compound  case  functional  remark  log10 of the rate constant of the forward reaction in s⁻¹ at 200 °C  log10 of the rate constant of the forward reaction in s⁻¹ at 300 °C  log10 of the rate constant of the forward reaction in s⁻¹ at 400 °C
elementary step *H2 → 2 *H on Rh(211) in the presence of 2.2 adsorbed EtCp per nm²  1.78 nm² surface supercell  harmonic transition-state theory on r2SCAN+rVV10//rev-vdW-DF2  the same calculation in rev-vdW-DF2 missed its lab check on clean surfaces' barriers; it may split as it lands; the layer rearranges into a higher form than its reference, and a lower one may exist; the search may have missed a lower arrangement of the layer; the slab's lower magnetic state isn't used  12.9  12.6  12.5
the reaction MoO2I2* → MoO2I* + I* on Mo(321) precovered with 10.8 H per nm²  1.11 nm² cell  harmonic transition-state theory on rev-vdW-DF2  this method missed its lab check on clean surfaces' barriers; the layer rearranges into a higher form than its reference, and a lower one may exist; it may split as it lands; may be too fast, as any rise to the separated fragments isn't counted  11.2  11.5  11.6